Simulation summary

optB88-vdW//rev-vdW-DF2 gives RhCl(CO)2* on Al/Rh-terminated RhAl(110) precovered with 11.9 H*/nm² (slab area 1.01 × 10⁻¹⁴ cm² per cell) (remark: the same calculation in rev-vdW-DF2 missed its lab check on clean surfaces) an adsorbate binding energy (negative = attractive) of -3.01 eV.
ωB97M-V//r²SCAN+rVV10 predicts that the reaction O-H* + Si2H6 → O-SiH3* + SiH4 on amorphous Al2O3 surface with an OH density of 7.2 nm⁻² (1.11 nm² of surface per supercell) (remark: r2SCAN+rVV10 missed its lab check on barriers; includes a surface proton's move; one patch of a glass that a learned potential made; other bonds change too; the slab has a lower form) has an activation barrier from the adsorbed state of 1.03 eV.
RPBE//r²SCAN+rVV10 gives the etch step (*O)2SiF2 + H2O(g) → (*O)SiF2(OH) + *OH (H2O breaking the Si-O back bond) on amorphous SiO2 surface with an OH density of 4.1 nm⁻² (Si site, starting bonds (Å): F 1.58, F 1.58, O 1.59, O 1.61, cell 1.45 nm²) (remark: not checked against measurements; one patch of a glass that a learned potential made; one site of one small amorphous model; the reference surface relaxed to a lower form; the surface is metastable, as it has a lower form) an energy of adsorption before the reaction step (negative if bound) of 0.11 eV, an energy change from the separated reactants to the product of 0.12 eV and a minimum ΔE_rxn over the sites sampled (separated reactants → product) of -0.35 eV.
rev-vdW-DF2 gives MoO2I2* → MoO2I* + I* on the Si-terminated (10-11) surface of hexagonal MoSi2 (remark: this method missed its lab check; it probably has a faster way to split) an activation barrier relative to the adsorbed reactant of 0.05 eV and a TS energy vs. gas-phase reactant of -3.57 eV.
LAK on r²SCAN geometries gives an O atom (bonded to 2 In and 2 Ga; 3.34 Å from the defect) at interstitial H (charge -1; as H on metal; nearest metals In at 1.9 Å, In at 2.0 Å, Zn at 2.8 Å, In at 2.9 Å and Ga at 3.2 Å) in amorphous In-Ga-Zn oxide (In:Ga:Zn = 1:4:1) (remark: such values missed their lab check; a learned potential made the glass; usually not the lowest form at this charge) a nuclear quadrupole coupling constant C_Q of ¹⁷O of -3.04 MHz.
HSE06 gives the vacancy-Ge pair (VGa–GeGa) in GaN (charge -1, spin 1/2, about Cs symmetry, nucleus: Ga with 4 N at 1.95 to 1.96 Å, 2.94 Å from the atom with the most spin) (remark: the isotropic part lacks core polarization) an A_iso(⁶⁹Ga) of -7.23 MHz and an anisotropic part (A∥ − a_iso)/2 of the ⁶⁹Ga hyperfine interaction of 0.31 MHz.
PBE0-D3(BJ)//ωB97X-D3(BJ) gives the gas-phase dissociative electron attachment e⁻ + MoO2(acac) → MoO2⁻ + acac (acac: acetylacetonato) (remark: not checked against measurements) a thermochemical threshold at 0 K of 3.11 eV.
a collision-limit estimate on CCSD(T)//PBE0-D3(BJ) predicts that the gas-phase reaction [Zn(NH2)2]2 → 2 Zn(NH2)2 (remark: not checked against measurements) has a log10 of an upper bound on the high-pressure rate constant in s⁻¹ at 200 °C of 2.3, a log10 of an upper bound on the high-pressure rate constant in s⁻¹ at 300 °C of 5.2 and a log10 of an upper bound on the high-pressure rate constant in s⁻¹ at 400 °C of 7.2.
r²SCAN+rVV10 gives an adsorbed platinum cluster of 6 atoms on clean MgO(100) (most stable configuration found, no reaction with the surface) (remark: this method missed its lab check; the program warned about an electronic state) a reaction energy for cluster(N) → cluster(N−1) + isolated adatom, all adsorbed of 1.90 eV.
r²SCAN+rVV10 predicts that the etch reaction ZrF4(s) + 4 C2H6(g) → Zr(C2H5)4(g) + 4 HF(g) of bulk ZrF4 [C2/c] has an energy of the overall reaction per atom removed of 12.89 eV.
B2GP-PLYP-D3(BJ)//ωB97X-D3(BJ) gives the gas-phase dissociative ionization e⁻ + GaMe3(NH3) → GaMe3⁺ + NH3 + 2 e⁻ (remark: not checked against measurements) a thermochemical threshold at 0 K of 9.20 eV.
PBEsol on r²SCAN geometries predicts that interstitial O atom at a coherent twin interface on the (10-12) plane of Ru [P63/mmc] (remark: not checked against measurements; may be too low, as whole planes slid) has a segregation energy at the lowest-energy site in the fault (negative = bound) of -1.269 eV.
harmonic transition-state theory on rev-vdW-DF2 gives cleavage of hydrogen from surface-bound COH, with CO and H both staying adsorbed, on tetragonal WSi2(112) terminated by silicon (remark: this method missed its lab check on barriers; a lower minimum than the products' lies just after the saddle) a log₁₀(k_−1/s⁻¹), reverse step, per site with θ = 1 for each reacting adsorbate, T = 300 °C of 1.9.
HSE06 on r²SCAN geometries gives an O atom (bonded to 2 In and 1 Zn; 2.48 Å from the defect) at interstitial H (charge -1; as a hydroxyl; nearest metals Ga at 2.4 Å, In at 2.6 Å, Zn at 2.7 Å, In at 2.7 Å and In at 2.9 Å) in amorphous In-Ga-Zn-O (In:Ga:Zn = 3:1:2) (remark: such values missed their lab check; a learned potential made the glass; metals trap two of the electrons, and in HSE06 such forms are almost never as stable as charge +1; includes a lasting rearrangement of the glass) a nuclear quadrupole coupling constant C_Q of ¹⁷O of 5.70 MHz.
r²SCAN-D4//ωB97X-D3(BJ) predicts that the gas-phase dissociation SbEt → Sb + C2H5 (remark: not checked against measurements) has a bond dissociation energy (BDE) at 0 K of 1.80 eV.
r²SCAN + T-matrix and Boltzmann transport gives Sn replacing B (SnB) in zinc-blende BP (defect charge +1, carrier-phonon scattering not included) (remark: this method missed its lab check on dopants that give free carriers) a critical defect density nc for a 10% loss of lattice thermal conductivity (LTC) at 300 K of 9.7e+17 cm⁻³ and a critical defect density nc for a 50% loss of lattice thermal conductivity (LTC) at 300 K of 2.7e+19 cm⁻³.
r²SCAN+rVV10//rev-vdW-DF2 gives SiH2F on the Si-terminated (10-12) surface of NbSi2 (remark: the same calculation in rev-vdW-DF2 missed its lab check) a formation energy referenced to gas-phase HF, SiH4 and H2 of -2.11 eV.
PBE0-D3(BJ)//ωB97X-D3(BJ) predicts that the gas-phase DEA channel CF2ICF2I + e⁻ → CF2ICF2⁻ (as loosely bound fragments) + I (parent molecule: tetrafluoro-1,2-diiodoethane) (remark: not checked against measurements) has a thermochemical threshold at 0 K of -0.90 eV.
r²SCAN+rVV10 gives monoclinic (P21/c) Hf0.5Zr0.5O2 with Al on 12.5% and Si on 6.25% of cation sites and compensating vacancies on 3.12% of O sites (stress-free, Hf13Zr13Al4Si2O62 SQS supercell, one configuration) a mean Bader charge on Al atoms of 2.59 e, a mean Bader charge on Hf atoms of 2.72 e, a mean Bader charge on Zr atoms of 2.68 e, a mean Bader charge on Si atoms of 3.31 e and a mean Bader charge on O atoms of -1.41 e.
r²SCAN with HSE06 band edges gives C on Ge's site in alpha-quartz GeO2 [P3121] (with the pure elements as reservoirs) (remark: not checked against measurements) an energy of defect formation with the Fermi level at the gap centre of 3.12 eV and a most stable charge state with the Fermi level at midgap of 0.00 e.
r2SCAN predicts that a Si vacancy near the interface of Si4O5N2 on Si(001) (5.0 Å into the Si from interface 2, at a site bonded to 4 Si) (remark: one site in one model; one charge is only metastable; the same calculation in HSE06 missed its lab check) has an E(+2/+1) − EV, with EV of Si of -0.28 eV.
r²SCAN on HSE06 geometries predicts that N on O's site next to a vacancy of Zn in wurtzite ZnO [P63mc] (charge -2, spin 1/2, about Cs symmetry, nucleus: Zn with 1 N at 1.91 Å and 3 O at 1.96 to 2.03 Å, 1.91 Å from the atom with the most spin) has a ⁶⁷Zn quadrupolar coupling constant CQ of -22.3 MHz and an atomic spin population (Voronoi partitioning) of 0.017 electrons.
HSE06 on r²SCAN geometries gives F-43m SiGe containing 7.3×10²⁰ cm⁻³ of B_Si defects (3.12% of Si sites) (ordered alloy, neutral dopants in a periodic supercell, undoped r2SCAN lattice parameters, without SOC) (remark: not checked against measurements) a relative band velocity at EF (doped/undoped, with the dopant-array band-folding correction) of 1, a Bloch character of the unfolded band at the Fermi energy of 99 %, a boron admixture in the band at the Fermi energy of 1.7 % and a contribution of the replaced host atom to the band at the Fermi surface before doping of 1.3 %.
LDA on r²SCAN+rVV10 geometries gives an m-HfO2 (-101) slab in vacuum (P21/c, 8 cation layers) (adsorbate density 1 HF/35 Å² on each face) (remark: not checked against measurements) a surface energy per unit area (mean of both faces, relative to the crystal and free HF at 0 K) of 0.51 J m⁻², an excess energy over the bulk monoclinic (P21/c) polymorph and free HF molecules at 0 K of 138.4 meV per cation and an adsorption energy per HF relative to the bare film (negative if favorable) of -2.603 eV.